First-principles data

Ru (P63/mmc), N-O pair (interstitial N and interstitial O), 96-site supercell, 2.48 Å apart, sharing 2 host neighbours, N beside 6 Ru, O beside 4 Ru; DFT (r2SCAN) (remark: not checked against measurements); binding energy (positive if they attract): -0.128 eV
Cu (Fm-3m), Co-C pair (Co on Cu's site and interstitial C), 108-site supercell, 1.77 Å apart, sharing 4 host neighbours, C beside 5 Cu; RPBE on rescaled r2SCAN geometries (remark: not checked against measurements; the functionals find different magnetic states); binding energy (positive if they attract): 0.882 eV
cubic Mo (Im-3m, #229), substitutional-interstitial Si-N pair (Si on the Mo site), supercell of 108 sites, d<sub>pair</sub> = 1.76 Å, no host neighbors in common, CN(N–Mo) = 5; RPBE on rescaled r2SCAN geometries (remark: not checked against measurements; the interaction reaches far, so further shells and periodic images may matter); binding energy (positive if they attract): 0.603 eV
orthorhombic NiSi (Pnma, #62), nitrogen-oxygen complex with each atom occupying its own nickel vacancy in an off-centre position, MnP structure, supercell of 96 lattice sites, interatomic distance 3.24 Å, site-to-site distance 3.34 Å, 1 shared host neighbour(s), N bonded to 3 Si and 1 Ni, O bonded to 3 Si; DFT (r2SCAN) (remark: not checked against measurements; may include binding to the vacancies beside the guests; the interaction reaches far, so further shells and periodic images may matter); binding energy (positive if they attract): -0.440 eV